DFT results

low-density amorphous InGaZnO₄ (5.24 g/cm³), In atom (bonded to 5 O and 1 H; to 5 O without the defect; 2.17 Å from the defect) at an O vacancy holding two H (charge 0; as two H on metals; the missing O was bonded to 2 In and 2 Zn; nearest metals Zn at 2.1 Å, In at 2.2 Å, Zn at 2.6 Å, In at 3.2 Å and Ga at 3.4 Å) / HSE06 on r²SCAN geometries (remark: such values missed their lab check, which had only other elements; a learned potential made the glass; includes a lasting rearrangement of the glass; the sign means little, as η is near 1) / quadrupole coupling constant C_Q of ¹¹⁵In: -215 MHz